DFT results

Crystal  Functional  Remark  Energy of the configuration with broken surface bonds relative to the lowest-energy intact one [eV]
3-atom molybdenum nucleus on α-cristobalite SiO$_{2}$(101) bearing 4.9 single (non-geminal) silanols per nm²  r2SCAN+rVV10  this method missed its lab check; reactions weren't searched for, so a lower one may exist  -2.27
Co_6 on NH-terminated TiN(111), NH filling every site of the next N layer  r2SCAN+rVV10  an idealized termination; this method missed its lab check; reactions weren't searched for, so a lower one may exist  -1.88
cluster of 6 Ag atoms on the 2×1-reconstructed Si(100) surface with one H adsorbed on each dimer atom  r2SCAN+rVV10  this method missed its lab check; reactions weren't searched for, so a lower one may exist  -0.63
2-atom Ni cluster on θ-TaN(0001) with a full layer of NH in the sites of the next N  PBEsol  an idealized termination; the same calculation in r2SCAN+rVV10 missed its lab check; reactions weren't searched for, so a lower one may exist  -1.86